Calculated properties

Hf2TiZr6Ag3 in Cmmm / DFT-HSE06 / density of states within about 0.4 eV of the Fermi level 0.684 states/eV per atom / highest zone-centre vibration of the computed cell 212.7 cm⁻¹ / energy of mixing from HfZr2Ag and TiZr2Ag in the P4/mmm structure 7.246 meV/atom
PbZn2SrTeSe3 in #6 / DFT-HSE06 / formation energy -0.98 eV/atom
SnFeLa2 in #160 / PET-OMat-S (machine-learned potential) (remark: not the ground state) / bulk modulus 35 GPa
InNbO3 in R3m / r²SCAN+D3(BJ) / formation energy -2.18 eV/atom
TaLaBa2O6 in #12, (001) biaxial strain, ε = -1% / DFT-PBEsol / computed smallest direct gap 3.730 eV
In3Au4 in #139 / PET-OMat-S (machine-learned potential) (remark: without LO-TO splitting) / highest zone-center phonon frequency 171 cm-1
tetragonal zircon BiVO4 in I41/amd, +2.25% biaxial strain in the (001) plane, other dimensions held / DFT-HSE06 / lowest optical phonon at the zone centre (negative if imaginary) -66.20 cm⁻¹
MgNa2SiSe4 in #121 / MACE-MPA-0 (machine-learned potential) (remark: without LO-TO splitting) / highest zone-center phonon frequency 394 cm-1
AlGa2In3P6 in #115 / DFT (LDA) / formation energy -0.34 eV/atom
Zr4C2AsSe in P-6m2 / DFT-HSE06 (remark: doubtful: it includes the strain energy of another functional's geometry) / formation energy -1.28 eV/atom
Ba4Au in Pm-3m / SG4 / volume 53.2 Å³/atom
AgCoTe4 in #10, external pressure of 0.5 GPa / BLYP / density of states within about 0.2 eV of the Fermi level 0.469 states/eV per atom
ordered Hf1.5Zr0.5Sn in #115 / DFT-HSE06 / computed band gap 0.00 eV
Pd2WTi3 in #65, external pressure of 4.5 GPa / DFT-r2SCAN / lattice constant a 4.388 Å / lattice constant b 13.04 Å / lattice constant c 3.193 Å / density 9.819 g/cm³ / mean distance to the nearest neighbour 2.675 Å / shortest distance from Pd to its first shell of neighbours 2.716 Å
wolframite-type TaGaO4, under uniaxial strain of +1% in the [100] direction / DFT-r2SCAN / lowest optical phonon at the zone centre (negative if imaginary) 115.8 cm⁻¹ / mean electronic relative permittivity 4.627 / long-wavelength refractive index (mean over directions) 2.151
wurtzite CdSe in P63mc, +2% biaxial strain in the (10-10) plane, other dimensions held / DFT-r2SCAN / lowest optical phonon at the zone centre (negative if imaginary) 37.36 cm⁻¹
SnNi2La2 in #71 / DFT-PBEsol / longitudinal speed of sound in a polycrystal 3.817 km/s / transverse speed of sound in a polycrystal 1.793 km/s / elastic Debye temperature 216.6 K
NaMgCuF6 in P312 / vdW-DF-C09 / volume 12.4 Å³/atom
ZnK2RbCsSb2 in #160 / DFT (LDA) / elastic Debye temperature 103.5 K
Ga4P2BiSb in #115 / HISS / computed smallest direct gap 0.726 eV / hole mass (harmonic mean over directions) 0.121 m_e
BeKAs in #187, lattice fixed to that of KBeP / HSEsol (remark: without LO-TO splitting) / highest zone-center phonon frequency 653 cm-1
AuCaAs in #38 / PET-OMAD-S (machine-learned potential) / volume 22.1 Å³/atom
ordered In0.4Al0.6As0.6P0.4 in #160, (0001) biaxial strain, ε = +1% / DFT-HSE06 / computed band gap 2.08 eV
ordered InP0.625Sb0.375 in #6 / DFT-r2SCAN / volume 29.0 Å³/atom